* In-Ga-Zn oxide (amorphous, 3:1:2 metal atomic ratio), O atom (neighbours Ga at 1.84 Å (which has 4 O), Zn at 2.04 Å (5 O), In at 2.15 Å (6 O), In at 2.39 Å (5 O); 2.96 Å from the defect) at an O vacancy (charge +1; the missing O was bonded to 3 In; nearest metals In at 2.0 Å, In at 2.0 Å, In at 2.2 Å, Ga at 3.5 Å and Zn at 3.7 Å): HSE06 on r2SCAN geometries (remark: not checked against measurements; a learned potential made the glass; this form is never the stable one in HSE06) isotropic ¹⁷O hyperfine coupling -42.0 MHz, principal ¹⁷O hyperfine value (smallest in size) -34.0 MHz, principal ¹⁷O hyperfine value (middle in size) -34.2 MHz, principal ¹⁷O hyperfine value (largest in size) -57.9 MHz